H-terminated Si(100)-(2×1) (one H per dimer atom), etch step (*Si)2(*SiH)SnH + HCl(g) → (*Si)2SnHCl + *SiH2 (HCl breaking the Sn-Si dimer bond; Sn in place of the reacting Si atom), 1.18 nm² cell by RPBE//r²SCAN+rVV10 (remark: not checked against measurements) => adsorption energy E_ads before reaction (negative = exothermic) 0.07 eV, relative energy of the product (separated reactants = 0) -0.19 eV
low-cristobalite SiO2(101) with 4.9 single silanol groups per square nanometre, reaction O-HfCl3* + H → O-HfCl2* + HCl (ligand's removal by a hydrogen atom; following O-H* + HfCl4 → O-HfCl3* + HCl; the grafted Hf is bonded to one O and one OH of the surface), 1.63 nm² cell by HSE06-D3(BJ)//r²SCAN+rVV10 (remark: not checked against measurements) => E_ads before reaction (negative = bound) 0.01 eV, overall reaction energy, from separated reactants to separated products 0.83 eV, best-site reaction energy including product desorption, from separated reactants to separated products (best of the sites found) 0.77 eV, energy change from separated reactants to products still adsorbed on the surface 0.37 eV, E_des of the gaseous product 0.46 eV